Relaxed structures from a DFT study of Cr on Ge's site at the 30° Shockley partial in Ge (Fd-3m)

They can include metastable forms and reference structures, such as a clean host or a free molecule. Learned potentials proposed many of the starting structures, and made any amorphous part.

The defect in the dipole's cell (CrGe575, net moment 3.5 μB), relaxed in r2SCAN:
576
Lattice="21.4749 -19.7064 0.976 20.3655 19.7064 -0.8394 0 0 16.0607" pbc="T T T"
Ge 12.512 9.425 -0.334
Ge 28.773 10.246 -0.289
Ge 17.223 6.145 -0.163
Ge 26.497 6.96 -0.186
Ge 19.523 9.418 -0.153
Ge 26.471 9.411 -0.2
Ge 14.848 10.247 -0.223
Ge 14.869 12.722 -0.209
Ge 24.166 13.513 -0.151
Ge 17.28 3.686 -0.09
Ge 24.249 3.682 -0.07
Ge 24.191 6.138 -0.132
Ge 19.545 6.958 -0.133
Ge 21.844 10.233 -0.15
Ge 21.851 12.693 -0.123
Ge 17.212 13.523 -0.136
Ge 17.27 15.986 -0.065
Ge 24.205 15.971 -0.084
Ge 21.945 2.859 -0.045
Ge 19.612 16.81 -0.037
Ge 19.756 -0.416 0.091
Ge 15.201 0.405 0.076
Ge 22.059 0.402 0.072
Ge 19.893 -2.873 0.198
Ge 12.936 -0.43 0.154
Ge 12.971 -2.901 0.285
Ge 26.881 -2.877 0.29
Ge 29.326 -6.956 0.439
Ge 10.747 -6.304 0.454
Ge 31.66 -6.101 0.546
Ge 10.74 -3.897 0.455
Ge 31.659 -3.612 0.492
Ge 8.41 -7.027 0.576
Ge 6.141 -2.894 0.694
Ge 34.027 -2.825 0.861
Ge 6.208 -0.409 0.867
Ge 3.953 0.43 0.963
Ge 41.275 -0.422 1.086
Ge 38.981 0.415 1.13
Ge 4.233 2.888 1.197
Ge 34.234 -0.368 1.286
Ge 6.601 3.688 1.278
Ge 6.647 6.155 1.369
Ge 34.553 3.761 1.477
Ge 34.577 6.199 1.53
Ge 8.996 6.939 1.583
Ge 11.346 10.266 1.648
Ge 32.242 3.001 1.709
Ge 13.711 6.138 1.749
Ge 29.953 7.011 1.672
Ge 29.94 9.45 1.693
Ge 9.601 -0.653 1.79
Ge 11.435 2.811 1.754
Ge 13.756 3.671 1.835
Ge 27.661 6.159 1.818
Ge 16.039 6.961 1.826
Ge 16.026 9.427 1.799
Ge 18.356 10.238 1.849
Ge 25.312 10.227 1.816
Ge 25.311 12.678 1.839
Ge 18.458 2.863 1.943
Ge 25.413 2.867 1.947
Ge 27.705 3.706 1.88
Ge 20.712 6.137 1.885
Ge 23.026 6.954 1.875
Ge 23 9.41 1.856
Ge 18.371 12.701 1.874
Ge 20.698 13.518 1.892
Ge 23.074 16.807 1.945
Ge 20.772 3.679 1.95
Ge 20.751 15.978 1.963
Ge 16.29 -0.419 2.137
Ge 23.226 -0.419 2.095
Ge 30.062 -0.396 2.09
Ge 11.751 0.384 2.134
Ge 18.592 0.407 2.098
Ge 25.513 0.409 2.076
Ge 18.758 -16.821 2.178
Ge 21.081 -15.99 2.161
Ge 21.134 -13.53 2.243
Ge 21.066 -3.692 2.219
Ge 16.423 -2.877 2.228
Ge 23.378 -2.875 2.229
Ge 16.519 -12.693 2.298
Ge 23.46 -12.711 2.262
Ge 16.522 -10.242 2.329
Ge 23.478 -10.249 2.298
Ge 18.833 -9.423 2.292
Ge 25.808 -9.435 2.349
Ge 18.811 -6.968 2.282
Ge 25.796 -6.971 2.332
Ge 14.172 -6.167 2.344
Ge 21.123 -6.15 2.274
Ge 14.129 -3.712 2.291
Ge 28.082 -3.685 2.341
Ge 32.224 0.643 2.35
Ge 28.125 -6.15 2.417
Ge 9.582 -3.01 2.428
Ge 30.402 -2.825 2.425
Ge 30.492 -10.281 2.517
Ge 11.894 -9.464 2.45
Ge 11.881 -7.024 2.475
Ge 32.841 -6.956 2.582
Ge 7.253 -6.217 2.603
Ge 7.276 -3.778 2.647
Ge 35.189 -6.162 2.772
Ge 35.233 -3.694 2.846
Ge 7.579 0.376 2.796
Ge 37.603 -2.895 2.93
Ge 2.835 -0.426 2.958
Ge 0.552 0.417 3.008
Ge 37.885 -0.435 3.141
Ge 35.624 0.402 3.21
Ge 7.801 2.824 3.268
Ge 35.695 2.884 3.428
Ge 10.175 6.08 3.627
Ge 33.427 7.01 3.559
Ge 10.172 3.584 3.687
Ge 31.1 3.885 3.69
Ge 31.089 6.292 3.69
Ge 12.51 6.937 3.73
Ge 12.514 9.421 3.684
Ge 28.784 10.244 3.728
Ge 26.501 6.972 3.831
Ge 26.474 9.422 3.816
Ge 14.851 10.238 3.796
Ge 14.874 12.709 3.816
Ge 14.95 2.855 3.889
Ge 28.869 2.894 3.885
Ge 17.273 3.68 3.929
Ge 24.25 3.685 3.948
Ge 17.216 6.143 3.855
Ge 24.195 6.142 3.884
Ge 19.54 6.956 3.884
Ge 19.522 9.417 3.862
Ge 21.843 10.234 3.866
Ge 21.856 12.695 3.891
Ge 17.213 13.517 3.886
Ge 24.175 13.515 3.863
Ge 24.223 15.975 3.926
Ge 21.947 2.863 3.973
Ge 17.27 15.979 3.963
Ge 19.607 16.807 3.985
Ge 19.784 -0.414 4.106
Ge 26.64 -0.413 4.118
Ge 15.079 0.402 4.127
Ge 22.076 0.407 4.094
Ge 28.907 0.423 4.071
Ge 22.22 -16.818 4.161
Ge 17.631 -15.983 4.21
Ge 24.559 -15.987 4.188
Ge 17.594 -3.696 4.237
Ge 19.896 -2.871 4.215
Ge 12.77 -0.455 4.233
Ge 17.668 -13.525 4.286
Ge 24.619 -13.526 4.273
Ge 19.983 -12.704 4.26
Ge 26.958 -12.715 4.342
Ge 19.993 -10.244 4.296
Ge 15.366 -9.424 4.347
Ge 22.312 -9.427 4.302
Ge 15.344 -6.973 4.341
Ge 22.293 -6.968 4.291
Ge 17.65 -6.151 4.29
Ge 24.615 -6.154 4.323
Ge 24.561 -3.695 4.26
Ge 12.973 -2.903 4.308
Ge 26.876 -2.863 4.308
Ge 13.066 -10.266 4.427
Ge 26.986 -10.244 4.37
Ge 29.335 -6.948 4.45
Ge 29.325 -9.432 4.495
Ge 10.699 -6.173 4.479
Ge 31.673 -6.094 4.549
Ge 10.683 -3.71 4.487
Ge 31.686 -3.6 4.492
Ge 8.403 -7.017 4.594
Ge 6.184 -2.927 4.701
Ge 6.4 -0.459 4.816
Ge 34.081 -2.856 4.857
Ge 4.098 0.408 4.928
Ge 32.317 0.638 4.925
Ge 41.248 -0.427 5.14
Ge 34.465 -0.421 5.2
Ge 38.97 0.415 5.198
Ge 4.254 2.877 5.201
Ge 6.615 3.679 5.273
Ge 6.656 6.15 5.373
Ge 34.591 3.775 5.461
Ge 34.591 6.212 5.54
Ge 32.295 2.993 5.592
Ge 9.002 6.939 5.593
Ge 29.948 7.03 5.731
Ge 29.938 9.463 5.73
Ge 11.345 10.273 5.662
Ge 11.403 2.793 5.785
Ge 13.7 6.126 5.771
Ge 27.659 6.161 5.835
Ge 16.032 6.952 5.846
Ge 16.023 9.419 5.819
Ge 25.31 10.226 5.835
Ge 13.737 3.653 5.857
Ge 27.706 3.707 5.887
Ge 20.714 6.139 5.901
Ge 23.027 6.954 5.89
Ge 22.999 9.41 5.872
Ge 18.355 10.232 5.866
Ge 18.375 12.695 5.891
Ge 25.304 12.676 5.862
Ge 20.702 13.516 5.906
Ge 30.288 -0.354 5.982
Ge 18.463 2.865 5.959
Ge 25.415 2.867 5.965
Ge 20.775 3.682 5.968
Ge 20.759 15.976 5.976
Ge 23.085 16.808 5.954
Ge 16.326 -0.419 6.11
Ge 23.227 -0.416 6.13
Ge 18.616 0.41 6.093
Ge 25.517 0.411 6.119
Ge 18.759 -16.817 6.201
Ge 21.08 -15.984 6.182
Ge 21.069 -3.689 6.236
Ge 16.428 -2.876 6.237
Ge 23.38 -2.872 6.247
Ge 21.135 -13.524 6.262
Ge 16.531 -12.685 6.309
Ge 23.46 -12.701 6.28
Ge 16.527 -10.234 6.344
Ge 23.483 -10.238 6.314
Ge 18.838 -9.419 6.309
Ge 18.812 -6.963 6.301
Ge 25.81 -6.956 6.346
Ge 21.125 -6.147 6.292
Ge 14.135 -3.713 6.313
Ge 28.111 -3.657 6.348
Ge 11.576 0.357 6.257
Ge 11.896 -9.462 6.439
Ge 25.814 -9.423 6.366
Ge 11.885 -7.026 6.439
Ge 14.178 -6.167 6.353
Ge 28.142 -6.13 6.426
Ge 30.446 -2.797 6.423
Ge 30.494 -10.28 6.53
Ge 32.837 -6.947 6.6
Ge 7.246 -6.225 6.63
Ge 9.548 -2.999 6.578
Ge 7.253 -3.787 6.7
Ge 35.187 -6.166 6.793
Ge 35.235 -3.702 6.875
Ge 2.902 -0.423 6.923
Ge 7.391 0.414 6.92
Ge 37.594 -2.89 6.954
Ge 0.616 0.417 6.99
Ge 37.8 -0.421 7.186
Ge 9.529 -0.647 7.253
Ge 35.523 0.447 7.257
Ge 7.764 2.847 7.302
Ge 35.669 2.914 7.451
Ge 10.165 6.086 7.646
Ge 33.434 7.014 7.572
Ge 10.153 3.592 7.709
Ge 31.163 3.729 7.67
Ge 31.134 6.181 7.684
Ge 12.503 6.942 7.747
Ge 12.51 9.427 7.699
Ge 26.497 6.962 7.849
Ge 26.471 9.412 7.832
Ge 14.85 10.24 7.815
Ge 28.774 10.247 7.752
Ge 14.873 12.712 7.837
Ge 14.964 2.854 7.901
Ge 28.883 2.9 7.886
Ge 17.279 3.688 7.943
Ge 17.222 6.147 7.871
Ge 24.191 6.138 7.902
Ge 19.544 6.96 7.9
Ge 19.522 9.419 7.88
Ge 21.843 10.235 7.884
Ge 21.849 12.694 7.911
Ge 17.215 13.518 7.898
Ge 24.165 13.514 7.883
Ge 24.203 15.972 7.949
Ge 29.095 0.454 8.01
Ge 21.948 2.86 7.99
Ge 24.253 3.681 7.967
Ge 17.276 15.979 7.977
Ge 19.617 16.809 7.998
Ge 19.762 -0.413 8.135
Ge 26.785 -0.401 8.094
Ge 15.197 0.405 8.111
Ge 22.068 0.405 8.125
Ge 22.234 -16.817 8.171
Ge 17.622 -15.983 8.229
Ge 24.571 -15.989 8.193
Ge 19.895 -2.869 8.232
Ge 12.933 -0.43 8.187
Ge 17.665 -13.523 8.304
Ge 24.626 -13.526 8.282
Ge 19.982 -12.702 8.278
Ge 19.997 -10.242 8.312
Ge 22.317 -9.422 8.318
Ge 22.303 -6.961 8.305
Ge 17.642 -6.147 8.308
Ge 24.627 -6.144 8.336
Ge 17.59 -3.69 8.255
Ge 24.58 -3.682 8.272
Ge 12.97 -2.901 8.317
Ge 26.904 -2.857 8.319
Ge 26.966 -12.721 8.352
Ge 13.052 -10.246 8.442
Ge 26.989 -10.247 8.383
Ge 15.362 -9.427 8.363
Ge 15.336 -6.976 8.359
Ge 29.326 -9.43 8.508
Ge 29.334 -6.945 8.465
Ge 10.746 -6.303 8.487
Ge 10.739 -3.896 8.486
Ge 31.678 -3.584 8.514
Ge 8.409 -7.027 8.613
Ge 31.667 -6.082 8.568
Ge 6.14 -2.894 8.727
Ge 34.064 -2.846 8.872
Ge 6.203 -0.408 8.901
Ge 3.946 0.429 8.998
Ge 41.301 -0.425 9.125
Ge 34.373 -0.406 9.23
Ge 39.018 0.414 9.181
Ge 4.231 2.887 9.229
Ge 6.6 3.689 9.309
Ge 6.647 6.156 9.4
Ge 34.57 3.767 9.503
Ge 34.589 6.204 9.557
Ge 8.996 6.943 9.613
Ge 32.271 2.987 9.695
Ge 29.969 6.992 9.713
Ge 29.947 9.435 9.729
Ge 11.343 10.279 9.678
Ge 9.598 -0.653 9.821
Ge 11.434 2.811 9.785
Ge 13.71 6.139 9.781
Ge 27.672 6.152 9.843
Ge 16.024 9.428 9.837
Ge 25.313 10.226 9.849
Ge 13.754 3.672 9.866
Ge 27.728 3.698 9.908
Ge 20.713 6.138 9.917
Ge 16.038 6.962 9.861
Ge 23.027 6.954 9.907
Ge 23.001 9.41 9.888
Ge 18.354 10.239 9.883
Ge 18.369 12.702 9.912
Ge 25.311 12.677 9.871
Ge 20.696 13.519 9.926
Ge 18.46 2.864 9.975
Ge 25.435 2.864 9.974
Ge 20.774 3.68 9.983
Ge 20.749 15.979 10.001
Ge 23.072 16.808 9.98
Ge 23.297 -0.409 10.126
Ge 30.206 -0.358 10.093
Ge 18.589 0.408 10.132
Ge 25.616 0.41 10.108
Ge 18.762 -16.819 10.213
Ge 21.084 -15.988 10.193
Ge 21.079 -3.684 10.248
Ge 16.288 -0.419 10.17
Ge 11.747 0.384 10.165
Ge 32.426 0.632 10.208
Ge 21.138 -13.527 10.275
Ge 16.528 -12.687 10.328
Ge 23.463 -12.707 10.293
Ge 23.483 -10.244 10.329
Ge 18.839 -9.418 10.322
Ge 18.818 -6.962 10.312
Ge 21.132 -6.143 10.304
Ge 14.129 -3.712 10.322
Ge 16.423 -2.876 10.259
Ge 23.395 -2.867 10.259
Ge 16.528 -10.236 10.359
Ge 25.812 -9.428 10.379
Ge 25.807 -6.962 10.361
Ge 14.173 -6.167 10.376
Ge 28.136 -6.139 10.444
Ge 28.111 -3.67 10.365
Ge 30.492 -10.276 10.547
Ge 11.897 -9.464 10.483
Ge 11.881 -7.025 10.506
Ge 9.581 -3.01 10.46
Ge 30.433 -2.803 10.461
Ge 32.835 -6.938 10.617
Ge 7.253 -6.218 10.637
Ge 7.275 -3.778 10.68
Ge 35.184 -6.149 10.809
Ge 7.577 0.377 10.827
Ge 35.222 -3.679 10.895
Ge 37.6 -2.889 10.964
Ge 2.83 -0.425 11
Ge 0.545 0.416 11.058
Ge 37.893 -0.433 11.179
Ge 35.624 0.378 11.252
Ge 7.8 2.825 11.299
Ge 35.683 2.863 11.46
Ge 33.431 7 11.588
Ge 10.171 3.585 11.717
Ge 31.159 3.81 11.746
Ge 10.174 6.082 11.657
Ge 31.11 6.234 11.723
Ge 12.511 9.428 11.714
Ge 12.508 6.942 11.759
Ge 26.478 9.415 11.845
Ge 14.847 10.248 11.831
Ge 28.789 10.234 11.761
Ge 14.95 2.855 11.918
Ge 28.897 2.893 11.913
Ge 17.216 6.142 11.886
Ge 24.202 6.137 11.912
Ge 19.54 6.956 11.914
Ge 26.509 6.963 11.859
Ge 19.522 9.417 11.893
Ge 21.843 10.234 11.897
Ge 14.864 12.722 11.854
Ge 21.856 12.695 11.922
Ge 17.205 13.524 11.921
Ge 24.175 13.514 11.894
Ge 21.957 2.862 12
Ge 17.272 3.68 11.959
Ge 24.262 3.68 11.975
Ge 17.257 15.986 12.001
Ge 24.224 15.975 11.958
Ge 19.597 16.809 12.021
Ge 19.8 -0.414 12.127
Ge 22.101 0.406 12.11
Ge 22.217 -16.818 12.195
Ge 17.616 -15.987 12.241
Ge 24.556 -15.988 12.22
Ge 19.901 -2.871 12.242
Ge 26.776 -0.405 12.162
Ge 15.076 0.402 12.156
Ge 29.086 0.437 12.167
Ge 17.667 -13.53 12.318
Ge 24.618 -13.526 12.304
Ge 19.982 -12.704 12.292
Ge 19.994 -10.243 12.326
Ge 22.315 -9.424 12.332
Ge 22.301 -6.962 12.321
Ge 17.652 -6.152 12.32
Ge 17.597 -3.696 12.266
Ge 24.582 -3.683 12.288
Ge 12.972 -2.904 12.338
Ge 26.909 -2.863 12.341
Ge 12.767 -0.455 12.262
Ge 26.957 -12.715 12.372
Ge 26.985 -10.245 12.401
Ge 15.366 -9.428 12.377
Ge 15.346 -6.976 12.371
Ge 24.625 -6.147 12.353
Ge 13.067 -10.273 12.457
Ge 29.323 -9.431 12.525
Ge 29.331 -6.948 12.482
Ge 10.7 -6.175 12.51
Ge 10.683 -3.711 12.518
Ge 31.677 -3.581 12.549
Ge 8.406 -7.024 12.626
Ge 31.66 -6.078 12.586
Ge 6.184 -2.925 12.732
Cr 31.943 0.547 12.678
Ge 6.401 -0.458 12.848
Ge 34.046 -2.77 12.872
Ge 4.098 0.408 12.963
Ge 41.22 -0.425 13.189
Ge 34.215 -0.275 13.151
Ge 4.254 2.878 13.232
Ge 38.931 0.414 13.254
Ge 6.615 3.68 13.304
Ge 6.656 6.15 13.404
Ge 34.534 3.726 13.493
Ge 34.572 6.175 13.569
Ge 9.001 6.941 13.623
Ge 32.279 2.797 13.681
Ge 11.343 10.276 13.692
Ge 11.404 2.794 13.814
Ge 13.699 6.127 13.799
Ge 29.962 6.998 13.757
Ge 16.023 9.421 13.847
Ge 29.944 9.439 13.759
Ge 13.737 3.654 13.885
Ge 27.719 3.697 13.919
Ge 20.716 6.138 13.928
Ge 27.665 6.151 13.864
Ge 16.031 6.953 13.876
Ge 23.029 6.952 13.916
Ge 23 9.408 13.9
Ge 18.354 10.234 13.896
Ge 25.312 10.223 13.862
Ge 18.374 12.697 13.92
Ge 25.306 12.673 13.89
Ge 20.701 13.517 13.936
Ge 18.465 2.864 13.985
Ge 25.425 2.866 13.994
Ge 20.777 3.68 13.993
Ge 20.757 15.977 14.005
Ge 23.083 16.808 13.984
Ge 16.327 -0.421 14.134
Ge 23.247 -0.419 14.143
Ge 18.619 0.408 14.111
Ge 25.545 0.409 14.126
Ge 18.744 -16.819 14.234
Ge 21.069 -15.987 14.215
Ge 21.13 -13.528 14.293
Ge 16.513 -12.705 14.339
Ge 23.456 -12.705 14.311
Ge 23.479 -10.243 14.345
Ge 18.831 -9.427 14.339
Ge 18.81 -6.969 14.331
Ge 21.124 -6.151 14.321
Ge 14.135 -3.716 14.342
Ge 21.07 -3.691 14.264
Ge 16.428 -2.878 14.265
Ge 23.384 -2.875 14.273
Ge 30.382 -0.318 14.331
Ge 11.577 0.358 14.287
Ge 16.519 -10.25 14.374
Ge 25.809 -9.43 14.396
Ge 25.803 -6.965 14.378
Ge 14.178 -6.171 14.382
Ge 28.108 -3.675 14.388
Ge 11.896 -9.47 14.468
Ge 11.885 -7.031 14.468
Ge 28.133 -6.143 14.462
Ge 30.425 -2.792 14.494
Ge 30.493 -10.279 14.561
Ge 32.829 -6.943 14.629
Ge 9.549 -2.999 14.608
Ge 7.247 -6.224 14.657
Ge 7.254 -3.787 14.728
Ge 35.168 -6.128 14.82
Ge 35.197 -3.647 14.894
Ge 7.396 0.415 14.949
Ge 37.566 -2.875 14.985
Ge 2.898 -0.424 14.955
Ge 0.611 0.417 15.024
Ge 37.683 -0.402 15.224
Ge 9.532 -0.647 15.283
Ge 35.355 0.45 15.273
Ge 7.766 2.848 15.332
Ge 35.643 2.904 15.485
Ge 33.423 6.997 15.601
Ge 10.155 3.592 15.739
Ge 31.158 3.688 15.701
Ge 10.166 6.086 15.676
Ge 31.126 6.151 15.73
Ge 12.505 6.941 15.776
Ge 14.965 2.854 15.929
Ge 28.866 2.888 15.938
Ge 28.951 0.434 16.114
Ge 22.231 -16.818 16.2
Ge 24.569 -15.99 16.223
Ge 26.684 -0.426 16.159
Ge 17.601 -15.991 16.263
Ge 17.655 -13.532 16.335
Ge 24.624 -13.529 16.312
Ge 19.972 -12.709 16.308
Ge 19.99 -10.249 16.342
Ge 22.31 -9.43 16.349
Ge 22.294 -6.971 16.336
Ge 17.639 -6.152 16.336
Ge 17.588 -3.694 16.283
Ge 24.562 -3.698 16.304
Ge 26.964 -12.724 16.382
Ge 26.985 -10.253 16.414
Ge 15.357 -9.436 16.392
Ge 15.333 -6.982 16.388
Ge 24.616 -6.157 16.368
Ge 13.047 -10.258 16.472
Ge 29.322 -9.438 16.541
